Computed values

Experiment gives Fe3Al (Fm-3m) an ordered moment of 2.14 μB (for Fe, Fe I site). r²SCAN gives D03-ordered triiron aluminide a N(E) within ~0.4 eV of E$_F$ of 0.762 states/eV per atom, a spin polarization around the Fermi energy of -55.33 % and a highest spin magnetic moment among all atomic sites of 2.632 μB.
r²SCAN predicts that a neutral Si vacancy (site 2 of 5) in Sn2Si5C4Ge3 [P1] (28-atom cell) has a N(E) within ~0.4 eV of E$_F$ of 0.119 states/eV per atom.
MACE-MPA-0 (machine-learned potential) predicts that monoclinic ordered MoAs$_{0.25}$P$_{0.75}$ [Pm] has an E$_{form}$ of -0.53 eV/atom.
rSCAN predicts that an orthorhombic aluminium tetraoxycarbide(010) slab [Cmc2$_1$] (film thickness 8.6 Å) has an electron affinity of 4.94 eV.
r²SCAN gives a zinc substitutional on silver in a sheet of Ag$_2$HfCl$_6$ (substitution level 1/8) an electron affinity of 4.14 eV.
r²SCAN predicts that a trigonal ordered Cd$_{0.75}$Zn$_{0.25}$S$_{0.75}$Te$_{0.25}$(11-20) slab [P3m1] (film thickness 4.1 Å) has an E$_{surf}$ of 0.23 J/m2.
r²SCAN gives a neutral vacancy on the cadmium sublattice in tetragonal CdHg$_2$S$_3$ [I-4m2] (periodic cell with 30 atoms) a mean radial shift ⟨Δr⟩ of the defect's first neighbours (negative if inward) of -0.145 Å and a maximum host-atom displacement Δr$_{max}$ of 0.146 Å.
GGA-PBEsol predicts that SnSi3 [Cm] has a mean Si–neighbor distance (4 nearest neighbors) of 2.443 Å and a mean Sn–neighbor distance (4 nearest neighbors) of 2.572 Å.
GGA-PBEsol gives an orthorhombic Pt$_5$NiGeSi$_2$(010) slab [Amm2] (film thickness 11.5 Å) a workfunction of 5.25 eV.
EAM (force field) gives a rhombohedral PdNiCu$_2$(11-20) slab [R-3m] (film thickness 5.2 Å) an E$_{surf}$ of 1.75 J/m2.
HSE06 gives monoclinic InAl$_2$P$_2$As [Cm] an E$_{form}$ of -0.57 eV/atom.
LDA predicts that a hexagonal UCuGe(11-20) slab [P-6m2] (film thickness 10.2 Å) has a net magnetization of 0.79 Bohr magnetons per atom.
r²SCAN-L predicts that trigonal Ti$_6$Ta$_2$Mo [P-3] has a N(E) within ~0.2 eV of E$_F$ of 1.012 states/eV per atom.
HSE06 predicts that In substituting for Zn in CdZnTe2 [R3m] (1 in 7) (remark: doubtful: it includes the strain energy of another functional's geometry) has a ΔE$_{sub}$ of 1.12 eV.
LDA gives neutral indium on the gallium site (site 2 of 2) in orthorhombic ordered In$_{0.25}$Ga$_{0.75}$As$_{0.5}$Sb$_{0.5}$ [Cmm2] (periodic cell with 32 atoms) a calculated gap between the highest occupied and lowest unoccupied levels of 0.021 eV.
HSE06 predicts that As substituting for Bi in Bi2Se3O10 [C2/c] (1 in 4) has an a-axis lattice constant of 16.58 Å, a b of 7.643 Å, a c of 8.187 Å and a change in average atomic volume of 0.806 %.
HSE06 predicts that a monoclinic PtIn$_5$(100) slab [P2$_1$/m] (film thickness 12.5 Å) has a calculated energy band gap of 0.00 eV.
GGA-PBEsol gives B substituting for N (4-fold site) in Hf4N5 [I4/m] (1 in 20) a N(E) within ~0.4 eV of E$_F$ of 0.197 states/eV per atom.
HSE06 predicts that a neutral H interstitial in Pb4Cd3SeTe6 [P-1] (28-atom cell) has a calculated width of the largest electronic gap close to E$_F$ of 0.520 eV and a calculated gap between the highest occupied and lowest unoccupied levels of 0.000 eV.
GGA-PBEsol predicts that a (001) slab of Ca$_3$InGa (thickness ≈ 8 Å, indexed as {110} in the underlying tetragonal cell, Y substituted for the outermost Ca) has a workfunction of 3.52 eV.
r²SCAN gives a hexagonal Cu$_3$Al(0001) slab [P6$_3$/mmc] (film thickness 8.4 Å) a workfunction of 4.79 eV.
GGA-PBEsol predicts that a ruthenium substitutional on iridium in trigonal IrGe$_4$ [P3$_1$21] (substitution level 1/6) has a N(E) within ~0.4 eV of E$_F$ of 0.274 states/eV per atom.
BEEF-vdW predicts that triclinic Na$_2$AgAuPb$_2$Se$_4$ [P-1] has a CBM effective mass of 0.35 m_e.
HSE06 predicts that neutral sodium on the potassium site in rhombohedral KNa$_2$Ag$_3$P$_2$ [R-3m] (periodic cell with 32 atoms) has a calculated width of the largest electronic gap close to E$_F$ of 0.862 eV and a calculated gap between the highest occupied and lowest unoccupied levels of 0.862 eV.